{"formula": "β-Si3N4 (0001) facet functionalized with NH2 at 6.0/nm² and NH at 6.0/nm²", "case": "Si atom (in C3H9Si; bonded to 3 C, and to N of the surface) of the adsorbed product of the step N-H* + SiMe3Cl → N-SiMe3* + HCl, coverage = 0.67/nm2", "xc": "r2SCAN+rVV10", "remark": "the product may have lower forms", "silicon–carbon bond length [Å]": 1.87, "adsorbate–substrate bond distance d(Si–N) [Å]": 1.72, "vertical offset Δz from the highest non-H atom of the pre-adsorption surface [Å]": 1.7}
{"formula": "4H-SiC", "sg": "P63mc", "case": "Si on C's site next to vanadium (V, which isn't a vacancy) on Si's site, 4H polytype, charge +2, Cs symmetry", "xc": "RPBE at r2SCAN's lattice", "defect bond length d_Si-C (shortest) [Å]": 1.770}
{"formula": "bare CoSi2(111), ending in a Si-Co-Si trilayer", "case": "Si atom (in C3H9Si; bonded to 3 C, and to Co of the surface) of reacted SiHMe3 (split into C3H9Si (on Co) and H (on Co and Si)), coverage 0.91 per nm²", "xc": "r2SCAN+rVV10", "remark": "other products may be lower", "silicon–carbon bond length [Å]": 1.89, "adsorbate–substrate bond distance d(Si–Co) [Å]": 2.47, "vertical offset Δz from the highest non-H atom of the pre-adsorption surface [Å]": 2.1}
{"formula": "Ru(0001)-(2×2) with 0.25 ML of O in hcp sites", "case": "Si atom (bonded to C and 3 Cl) of intact adsorbed Si(nPr)Cl3, coverage = 0.99/nm2", "xc": "r2SCAN+rVV10", "remark": "at best metastable, as a reacted form is lower", "silicon–carbon bond length [Å]": 1.85, "shortest Si-Cl bond distance [Å]": 2.03, "max. Si-Cl bond distance [Å]": 2.11, "vertical offset Δz from the highest non-H atom of the pre-adsorption surface [Å]": 2.7}
{"formula": "amorphous SiO2 bearing 4.1 OH groups per square nanometer", "case": "Si atom (in C3H7Cl2Si; bonded to C and 2 Cl, and to O of the surface) of the adsorbed product of the step O-H* + Si(nPr)Cl3 → O-Si(nPr)Cl2* + HCl, coverage = 0.69/nm2", "xc": "r2SCAN+rVV10", "remark": "one small patch, and a learned potential made the glass; the surface is metastable, as it has a lower form; the product may have lower forms", "silicon–carbon bond length [Å]": 1.84, "shortest Si-Cl bond distance [Å]": 2.04, "max. Si-Cl bond distance [Å]": 2.07, "adsorbate–substrate bond distance d(Si–O) [Å]": 1.61, "vertical offset Δz from the highest non-H atom of the pre-adsorption surface [Å]": 0.5}
{"formula": "Si0.5Ge0.5(100)(2×1) surface with one hydrogen atom bonded to each end of every dimer", "case": "Si atom (in C3H9Si; bonded to 3 C, and to Si of the surface) of the adsorbed product of the step Si-H* + SiMe3(NMe2) → Si-SiMe3* + HNMe2, coverage = 0.82/nm2", "xc": "r2SCAN+rVV10", "remark": "one random arrangement of the alloy; the product may have lower forms", "silicon–carbon bond length [Å]": 1.87, "Si–Si(surface) bond distance [Å]": 2.36, "vertical offset Δz from the highest non-H atom of the pre-adsorption surface [Å]": 2.2}
{"formula": "amorphous InGaZnO4 bearing 6.9 OH groups per square nanometer", "case": "Si atom (bonded to 3 C, and to O of the surface) of intact adsorbed SiMe3Cl, coverage = 0.86/nm2", "xc": "r2SCAN+rVV10", "remark": "one small patch, and a learned potential made the glass; the surface is metastable, as it has a lower form; partly dissociated, with a bond stretched by over 18%; at best metastable, as a reacted form is lower", "silicon–carbon bond length [Å]": 1.87, "adsorbate–substrate bond distance d(Si–O) [Å]": 1.86, "vertical offset Δz from the highest non-H atom of the pre-adsorption surface [Å]": 0.7}